trigonal RuRh2Ga3 (space group P-3m1), (10-10) surface plane, 3.7 Å film | hybrid DFT (HSE06) | density of states within about 0.2 eV of the Fermi energy 0.407 states/eV per atom
rhombohedral Ta2Mo3 (space group R-3m), (0001) surface plane, 18.5 Å film | DFT (PBEsol) | density of states within about 0.2 eV of the Fermi energy 0.727 states/eV per atom
trigonal HfNi3Zn2 (space group P-3m1), (10-10) surface plane, 10.8 Å film | BLYP | density of states within about 0.2 eV of the Fermi energy 0.605 states/eV per atom
trigonal Li3SmBi2 (space group P-3m1) | PBEsol+U+SOC | density of states within about 0.2 eV of the Fermi energy 0.615 states/eV per atom | maximum atom-resolved spin moment 5.480 μB | largest magnitude of the atomic orbital moment μL 1.800 μB
tetragonal IrPt (space group I41/amd) | optPBE-vdW | density of states within about 0.2 eV of the Fermi energy 1.197 states/eV per atom | average band velocity magnitude at EF 4.341 10⁵ m/s
Ti5In, (010)-oriented film, about 12 Å thick, with Nb for the outermost Ti | DFT (PBEsol) | density of states within about 0.2 eV of the Fermi energy 1.447 states/eV per atom
cubic Ni8N (space group Fm-3m), (111) surface plane, 4.1 Å film | hybrid DFT (HSE06) (remark: doubtful: the cells may be in different spin or electronic states, so their differences needn't come from the stated change) | density of states within about 0.2 eV of the Fermi energy 0.189 states/eV per atom | spin polarization ratio near the Fermi energy -45.27 %
hexagonal AuIn (space group P63/mmc) | DFT (LDA) | density of states within about 0.2 eV of the Fermi energy 0.418 states/eV per atom | average band velocity magnitude at EF 10.34 10⁵ m/s
ScHf4Zn5 (space group P4/mmm), (110) surface, 6.9 Å film | hybrid DFT (HSE06) | density of states within about 0.2 eV of the Fermi energy 0.628 states/eV per atom
Hf6Sn2Ge, (10-10)-oriented film, about 13 Å thick (on the ordered crystal's own axes), with In for the outermost Sn | hybrid DFT (HSE06) | density of states within about 0.2 eV of the Fermi energy 0.699 states/eV per atom
HfPdCu (space group P4/mmm), (110) surface, 9.5 Å film | DFT (LDA) | density of states within about 0.2 eV of the Fermi energy 0.541 states/eV per atom
orthorhombic YNiGe3 (space group Cmmm), (100) surface plane, 6.1 Å film | hybrid DFT (HSE06) | density of states within about 0.2 eV of the Fermi energy 0.403 states/eV per atom